We ran r2SCAN on a neutral Mn-on-Al antisite (MnAl) (11-fold site) in MnPt$_2$Al$_4$ (R$\bar{3}$m, rhombohedral) (supercell size: 28 atoms, reference: pure elements) and found that its energy of formation is 0.53 eV.
We ran MACE-MPA-0 (machine-learned potential) on a neutral O interstitial in SrScAgSeTe2 (Cmcm) (36-atom cell, from the pure elements) and found that its energy of formation is -1.91 eV.
We ran r2SCAN on a neutral Cl interstitial in NaMnCl3 (R-3) (30-atom cell, from the pure elements) and found that its energy of formation is 0.81 eV.
We ran r2SCAN on a neutral Hg-site vacancy (VHg) (site 1 of 3) in CdHg$_3$Te$_4$ (R3m, rhombohedral) (supercell size: 32 atoms, reference: pure elements) (remark: doubtful) and found that its energy of formation is 1.65 eV.
We ran HSE06 on a neutral Al-site vacancy (VAl) (10-fold site) in CoAl$_6$Ge$_2$ (P31m, trigonal) (supercell size: 27 atoms, reference: pure elements) (remark: doubtful: it includes the strain energy of another functional's geometry) and found that its energy of formation is 1.42 eV.
We ran PET-OMat-S (machine-learned potential) on a neutral P vacancy (site 1 of 2) in In2PSb (P-3m1) (36-atom cell, from the pure elements) and found that its energy of formation is 0.44 eV.
When a neutral Mg-site vacancy (VMg) (next to 1 S and 3 Te) in Mg$_2$Zn$_2$S$_3$Te (P3m1, trigonal) (supercell size: 32 atoms, reference: pure elements) is calculated with SevenNet-l3i5 (machine-learned potential), the energy of formation is 2.16 eV.
When a neutral Sr-site vacancy (VSr) in Sr$_2$Pt$_3$PdAl$_4$ (P$\bar{4}$m2, tetragonal) (supercell size: 30 atoms, reference: pure elements) is calculated with rSCAN (remark: doubtful: it includes the strain energy of another functional's geometry), the energy of formation is 3.16 eV.
When a neutral N-site vacancy (VN) in Sc$_4$CN (P2/m, monoclinic) (supercell size: 24 atoms, reference: pure elements) is calculated with r²SCAN+D3(BJ), the energy of formation is 4.94 eV.
When a neutral S-site vacancy (VS) (site 4 of 6) in Zn$_7$S$_6$Se (R3m, rhombohedral) (supercell size: 42 atoms, reference: pure elements) is calculated with SevenNet-l3i5 (machine-learned potential), the energy of formation is 3.91 eV.
We ran HSE06 on a neutral Nb-site vacancy (VNb) (site 2 of 6) in Nb$_{14}$WRh (Cmmm, orthorhombic) (supercell size: 32 atoms, reference: pure elements) (remark: doubtful: it includes the strain energy of another functional's geometry) and found that its energy of formation is 3.26 eV.
We ran SCAN on a neutral Au-on-Ag antisite (AuAg) in Au$_3$Ag (Pmm2, orthorhombic) (supercell size: 32 atoms, chemical potential limit: Ag-rich) (remark: doubtful: it includes the strain energy of another functional's geometry) and found that its energy of formation is 0.23 eV.